| formula | symmetry | case | method | remark | result |
|---|---|---|---|---|---|
| P63mc 4H-SiC with 1.56% substitution of Si by Te (7.6×10²⁰ cm⁻³) | - | ordered array of neutral impurities on hexagonal (h) sites, 4 nearest-neighbor C, pure host's r2SCAN lattice, local symmetry 3m, spin-orbit coupling neglected | DFT-r2SCAN | not checked against measurements; another form is close in energy, and other methods may prefer it | calculated mean energy of the Te p level in the gap (above the valence band edge) 1.85 eV; calculated bottom of the Te p level in the gap (above the valence band edge) 1.59 eV; calculated top of the Te p level in the gap (above the valence band edge) 1.94 eV; occupation of the Te p level between the VBM and CBM 100 %; share on Te of the Te p level in the gap 33 % |
| B-doped Ge (Fd-3m, 2.0×10²⁰ cm⁻³, 0.463 at.% substitutional B) | - | periodic neutral impurities, r2SCAN lattice of the undoped host, spin-orbit coupling neglected, conduction band minimum taken at the L point | TASK on r2SCAN geometries | the same calculation in HSE06 missed its lab check; the band edge that is followed isn't the host's outermost in this method | calculated dopant-induced band-gap change ΔE_g between host-derived band edges -0.012 eV |
| clean CoSi2(111) surface with Si–Co–Si trilayer termination | - | N atom (bonded to 2 C and Ta, and to Si of the surface) of intact adsorbed Ta(NMe2)5, at a coverage of 0.91/nm² | RPBE ΔSCF on r2SCAN+rVV10 geometries | its lab check passed, but had no case like this; at best metastable, as a reacted form is lower | binding energy E_b of the nitrogen 1s level with respect to the Fermi energy after calibration to one experimental line 398.99 eV |
| a free-standing (-101) film of 8 cation layers cut from monoclinic (P21/c) ZrO2 | - | with 1 × (O added as a peroxide) on each face per 35 Å² cell | one-shot HSE06 on r2SCAN+rVV10 orbitals and geometries | not checked against measurements; the k-mesh can miss a band edge | E_EA from the bulk CB edge on the high-vacuum-level side of the film 3.61 eV; electron affinity from the bulk CBM at the surface with the lower vacuum level 2.48 eV |
| isolated neutral B–B atom pair | - | energy: CM frame, scattering: classical, potential: repulsive part, state: lowest found | scalar-relativistic ωB97M-V | not checked against measurements | σ_m at 100 eV 0.961 Å²; σ_m at 300 eV 0.403 Å²; σ_m at 1000 eV 0.136 Å²; σ_m at 3000 eV 0.0385 Å² |
| acid dissociation [Si(H3SiO4)2(OH)2] ⇌ [Si(H2SiO4)(H3SiO4)(OH)2]⁻ + H⁺ in water | - | ligand, in any protonation state: silicate | PBE0-D3(BJ)/SMD//B3LYP-D4 with no outer waters and a literature proton hydration energy | the same calculation in ωB97M-V/SMD missed its lab check; the method's mean absolute error on like measurements is 4.1 log units | acid dissociation exponent at 25 °C 8.5 |
| amorphous InGaZnO4 | - | O atom (bonded to 3 In and 1 Ga at 2.04 to 2.38 Å), pristine, quenched model 5 | r2SCAN with semicore states | such values missed their lab check; a learned potential made the glass | electric quadrupole coupling constant C_Q of the O-17 nucleus -1.17 MHz |
| OH-terminated amorphous SiO2 (4.1 OH nm⁻²) | - | etch step (*O)2Si(OH)2 + H2O(g) → (*O)Si(OH)3 + *OH (H2O breaking the Si-O back bond, with a neighbouring group of the surface as the proton's relay; once the site has reacted with 1 H2O), Si site with initial Si-O bond lengths of 1.61, 1.63, 1.63 and 1.63 Å, cleavage of the 1.63 Å bond, 1.45 nm² surface cell | HSE06-D3(BJ)//r2SCAN+rVV10 with a ωB97M-V cluster correction | r2SCAN+rVV10 missed its lab check on barriers; one patch of a glass that a learned potential made; one site of one small amorphous model; the surface is metastable, as it has a lower form | activation energy from the adsorbed state 2.05 eV; transition-state energy minus the sum of the isolated reactant energies 1.35 eV; backward barrier 1.59 eV |
| the aqueous conversion of [Ta(O2)(OH)4(H2O)]⁻ (distorted pentagonal bipyramidal, singlet, ligand bound by 2 O) to [Ta(O2)(OH)4]⁻ (trigonal prismatic, singlet, ligand bound by 2 O) | - | balanced by liquid water; ligand, in any protonation state: peroxide | ωB97M-V/SMD//B3LYP-D4 with no outer waters | not checked against measurements | ΔG° at 25 °C -2.6 kJ mol⁻¹ |
| Bi adatom on suspended graphene with a double vacancy in which 4 of the edge carbons are substituted by N | - | - | RPBE on r2SCAN+rVV10 geometries | the same calculation in r2SCAN+rVV10 missed its lab check | maximum binding energy over all sites, relative to the free atom (positive = bound) 1.96 eV; energy of the transition state for crossing the sheet, with the free atom as zero 1.63 eV; energy relative to an adatom on the pristine sheet at its deepest site -2.07 eV; energy of the penetration transition state referenced to the adatom on the pristine sheet 1.52 eV |
| gas-phase reaction e + BClBr → BCl + Br⁺ + 2e | - | - | r2SCAN-D4//ωB97X-D3(BJ) | not checked against measurements | thermochemical threshold E_th(0 K) 14.97 eV |
| 8-formula-unit BaTiO3 perovskite supercell with 2 Zr substituted for Ti | - | stress-free monoclinic Cm structure, one SQS configuration | r2SCAN+rVV10 | not checked against measurements | CN_eff(Zr) 6; maximum deviation of zirconium from its ideal crystallographic position 0.06 angstrom; mean distance between titanium and its coordinating neighbours 1.931 angstrom; d_min of Ti bonds 1.827 angstrom; CN_eff(Ti) 4.8; maximum deviation of titanium from its ideal crystallographic position 0.22 angstrom |
| monoclinic HfO2 | P21/c | interstitial Au, net spin 0 μB at charge +1 and 1 μB at charge 0 | DD-r2SCAN | one charge is never the lowest (negative U); such values missed their lab check | E_em for electron capture at q = +1 (vertical, if radiative) 0.79 eV; vertical optical ionization energy, electron to the conduction band, initial charge state 0 3.26 eV |
| gaseous InFI | - | name: fluoroiodoindium | ωB97M-V//ωB97X-D3(BJ) | - | energy change on structural relaxation of the cation after vertical ionization -0.90 eV; negative-ion energy change on relaxing from the neutral's geometry -0.58 eV |
| amorphous oxide with a metal composition of In:Ga:Zn = 3:1:1 | - | O atom (bonded to 2 In and 1 Ga at 1.88 to 2.15 Å) (the lower in coupling of 2 such), pristine, quenched model 4 | HSE06 on r2SCAN geometries | such values missed their lab check; a learned potential made the glass | electric quadrupole coupling constant C_Q of the O-17 nucleus 2.64 MHz |
| gas-phase reaction RuO3 → RuO + O2 | - | - | PBE0-D3(BJ) | the same calculation in ωB97M-V missed its lab check on main-group barriers; the saddle lies below the separated products; the products need a change of spin | enthalpy barrier at 298 K for one step 287.9 kJ mol⁻¹; activation entropy ΔS‡ at 298 K, 1 bar, one step 16 J/(mol K) |